formula  space group  system  method  remark  result
α-quartz SiO2  P3221  C on O's site next to a vacancy of O, net spin 2 μB at charge 0 and 1 μB at charge -1  DD-r²SCAN  the spin is unsure  E(−/0) - E$_{VBM}$ 6.28 eV; E$_{CBM}$ - E(−/0) 4.30 eV
wurtzite OZn  #186  vacancy-hydrogen pair (V$_{Zn}$–H$_{i}$), total magnetic moment 1 μB for q = 0 and 0 μB for q = -1  DD-r²SCAN  -  E(−/0) - E$_{VBM}$ 1.17 eV; E$_{CBM}$ - E(−/0) 2.18 eV
diamond cubic Si  Fd-3m  N on Si's site next to interstitial C, net spin 0 μB at charge +1 and 1 μB at charge 0  HISS  this method missed its lab check  E(0/+) - E$_{VBM}$ 0.63 eV; E$_{CBM}$ - E(0/+) 0.80 eV
substitutional Fe on the Mo site next to Se vacancy in freestanding 2H-MoSe$_2$ monolayer  -  -  DFT-HSE06  such values missed their lab check  E(0/+) - E$_{VBM}$ 0.25 eV; E$_{CBM}$ - E(0/+) 1.73 eV; (+1/0) charge transition level relative to the vacuum level -5.48 eV; E(−/0) - E$_{VBM}$ 1.31 eV; E$_{CBM}$ - E(−/0) 0.66 eV; (0/-1) charge transition level relative to the vacuum level -4.41 eV
adjacent V_Mo + H_ads pair (substitutional vanadium plus adatom) in freestanding 1L-MoS$_2$ (2H)  -  -  DFT-HSE06  a charge is only barely stable; such values missed their lab check  E(−/0) - E$_{VBM}$ 2.12 eV; E$_{CBM}$ - E(−/0) 0.10 eV; (0/-1) charge transition level relative to the vacuum level -4.26 eV
zircon-type O$_4$SiZr  -  manganese interstitial  r²SCAN with HSE06 band edges  a lower state may be missing; less sure for a partly filled d or f shell; the host's gap may be too narrow  E(+/2+) - E$_{VBM}$ 3.96 eV; E$_{CBM}$ - E(+/2+) 2.49 eV; E(0/+) - E$_{VBM}$ 5.14 eV; E$_{CBM}$ - E(0/+) 1.31 eV
hafnon (HfO$_4$Si)  -  platinum dopant on a hafnium site  DFT-HSE06  spin-orbit coupling matters here, and is left out; less sure for a partly filled d or f shell; the host's gap may be too narrow  E(0/+) - E$_{VBM}$ 0.70 eV; E$_{CBM}$ - E(0/+) 6.55 eV; E(−/0) - E$_{VBM}$ 2.87 eV; E$_{CBM}$ - E(−/0) 4.38 eV; E(2−/−) - E$_{VBM}$ 3.98 eV; E$_{CBM}$ - E(2−/−) 3.27 eV
wurtzite GaN  -  beryllium-zinc pair (Be$_{Ga}$–Zn$_{Ga}$), total magnetic moment 1 μB for q = -1 and 0 μB for q = -2  DFT-r2SCAN  the pair isn't bound at some charges; this method missed its lab check  E(2−/−) - E$_{VBM}$ 0.68 eV; E$_{CBM}$ - E(2−/−) 1.69 eV
O$_6$Pb$_2$TiZr  #160  chromium dopant on a lead site, lattice site of multiplicity 3 and Wyckoff letter a, bonded to 9 O, bond lengths averaging 2.77 Å  DFT-HSE06  a lower state may be missing; less sure for a partly filled d or f shell; the host's gap is unsure; this method missed its lab check  E(+/3+) - E$_{VBM}$ 1.19 eV; E$_{CBM}$ - E(+/3+) 2.73 eV; E(0/+) - E$_{VBM}$ 1.87 eV; E$_{CBM}$ - E(0/+) 2.05 eV; E(−/0) - E$_{VBM}$ 3.06 eV; E$_{CBM}$ - E(−/0) 0.86 eV
GaInO$_4$Zn  #10  silicon-vacancy pair (Si$_{Ga}$–V$_{Ga}$), ordered cation arrangement, net magnetization 1 μB (q = +1), 0 μB (q = 0)  DD-r²SCAN  one charge is never the lowest (negative U)  E(0/+) - E$_{VBM}$ 2.19 eV; E$_{CBM}$ - E(0/+) 1.90 eV
diamond-cubic Ge  -  substitutional niobium, ground-state configuration in each charge state  DD-r²SCAN  -  E(−/0) - E$_{VBM}$ 0.07 eV; pressure coefficient of the energy separation from the VBM up to the (0/-1) level 5 meV/GPa; d[E$_C$ − ε(0/-1)]/dP 44 meV/GPa
ordered Mg$_{0.125}$Zn$_{0.875}$Se  #216  gadolinium dopant on a zinc site, ordered alloy, Wyckoff position 4b, coordinated by 4 Se at an average distance of 2.47 Å  HSE06 + a hydrogenic model with r²SCAN's band mass  the host's gap may be too narrow; this method missed its lab check; 4f levels left out  E(0/+) - E$_{VBM}$ 2.47 eV; E$_{CBM}$ - E(0/+) 0.02 eV